DFT results

HSE predicts that a vacant N site near the interface of Si3N4 on both polar faces of GaN (1.2 Å into amorphous Si3N4 from interface 1 (Ga face, (0001), of GaN), site bonded to 1 Ga + 2 Si) (remark: one site in one model; the glass itself may hold the carrier; this method missed its lab check; includes rebonding) has a defect level above the GaN VBM for a change of charge from 0 to -1 with atoms frozen in the initial-state geometry of 4.04 eV, a structural relaxation energy after vertical charging, q = 0 to q = -1 of 1.15 eV, a defect level above the GaN VBM for a change of charge from -1 to 0 with atoms frozen in the initial-state geometry of 1.37 eV, a structural relaxation energy after vertical charging, q = -1 to q = 0 of 1.53 eV and a 1D configuration coordinate offset ΔQ, charge states 0/-1 of 8.3 amu^½ Å.
HSE predicts that a near-interface interstitial H atom in the Al2O3-on-GaN(0001) stack (depth 2.0 Å in amorphous Al2O3 from interface 2 (N-polar (000-1) GaN/a-Al2O3), q = +1: bonded to 1 O, q = -1: bonded to 2 Al) (remark: one site in one model; a metastable level; its depth differs with its charge; this method missed its lab check; includes rebonding) has a defect level above the GaN VBM for a change of charge from 0 to -1 with atoms frozen in the initial-state geometry of 3.38 eV, a structural relaxation energy after vertical charging, q = 0 to q = -1 of 2.35 eV and a 1D configuration coordinate offset ΔQ, charge states 0/-1 of 9.8 amu^½ Å.
HSE gives an N vacancy near the pseudomorphic Al0.25Ga0.75N/GaN(0001) interface (1.6 Å into the Al0.25Ga0.75N from interface 2, the N face, (000-1), of GaN against Al0.25Ga0.75N, at a site bonded to 1 Al + 3 Ga) (remark: one site in one model; this method missed its lab check) a defect level above the GaN VBM for a change of charge from 0 to +1 with atoms frozen in the initial-state geometry of 2.28 eV, a structural relaxation energy after vertical charging, q = 0 to q = +1 of 0.84 eV and a 1D configuration coordinate offset ΔQ, charge states +1/0 of 3.0 amu^½ Å.
HSE gives a Ga dangling bond back-bonded to three N atoms near the SiO2/GaN(1-100) interface (GaN side of interface 2, d = 0.7 Å) (remark: one site in one model; one charge is only metastable; this method failed its lab check on Si and SiC) a defect level above the GaN VBM for a change of charge from -1 to 0 with atoms frozen in the initial-state geometry of 2.69 eV, a structural relaxation energy after vertical charging, q = -1 to q = 0 of 1.10 eV and a 1D configuration coordinate offset ΔQ, charge states 0/-1 of 3.3 amu^½ Å.